First-principles data

Task: estimate the DFT (PBEsol) result for SrHOBr (P6<sub>3</sub>mc) (remark: without LO-TO splitting).
Answer: ω<sub>max</sub>(Γ) 3597 cm-1

Q: What does PET-OMat-S (machine-learned potential) give for In2AuAlSb2P2 (P1) (remark: without LO-TO splitting)?
A: The ω<sub>max</sub>(Γ) is 428 cm-1.